DFT results

Task: estimate the PBE0 result for Cs2SrMgBi2 (P-4m2).
Answer: calculated VBM–CBM gap 1.68 eV

Q: What does MGGAC give for CrRh4 (I4/m) (uniaxially strained by +1% along [100])?
A: The calculated VBM–CBM gap is 0.00 eV.

Task: estimate the HSE06 result for ZnInAsSe (R3m) ((0001) plane strained biaxially by +1%).
Answer: calculated VBM–CBM gap 0.97 eV

Task: estimate the r²SCAN+D3(BJ) result for half-Heusler LiCdSb.
Answer: calculated VBM–CBM gap 0.86 eV